| Compound | Case | Functional | Remark | Result |
|---|---|---|---|---|
| beta-Si₃N₄ (0001) (clean surface) | surface N atom (bonded to 2 Si, and to B of the adsorbate; 0.3 Å below the adsorbate-free surface's top heavy atom) beside reacted BCl3 (split into BCl2 (on N and Si) and Cl (on Si)), coverage 0.67 × 10¹⁴ cm⁻² | HSE06 ΔSCF on r²SCAN+rVV10 geometries | its lab check passed, but had no case like this; the surface is metastable, as it has a lower form; other products may be lower | N 1s core-electron binding energy (CEBE) from the adsorbate-free substrate's vacuum level on a scale anchored to one measured line 403.86 eV; ΔBE(N 1s) vs. the substrate peak 1.20 eV |
| α-cristobalite SiO₂(101) slab with single (Q3) silanols at a coverage of 4.9 nm⁻² | N atom (in C7H13N2Zr; bonded to 2 C and Zr) of the adsorbed product of the step O-Zr(C5H5)(NMe2)2* + NH3 → O-Zr(C5H5)(NH2)(NMe2)* + HNMe2 (earlier: ZrCp(NMe2)3 binds at O-H and loses NMe2 as HNMe2), coverage 0.61 × 10¹⁴ cm⁻² | HSE06 ΔSCF on r²SCAN+rVV10 geometries | its lab check passed, but had no case like this; the product may have lower forms | N 1s core-electron binding energy (CEBE) from the adsorbate-free substrate's vacuum level on a scale anchored to one measured line 403.48 eV |
| bare (0001)-oriented ruthenium surface | N atom (in H3N2; bonded to H and N, and to 2 Ru of the surface) of the adsorbed product of the step N2H4 → NHNH2* + H* (N2H4 dissociates at a bond to H), coverage 0.99 × 10¹⁴ cm⁻² | r²SCAN ΔSCF on r²SCAN+rVV10 geometries | the product may have lower forms | E_B(N 1s) (E_F = 0, calibrated to one experimental line) 399.22 eV |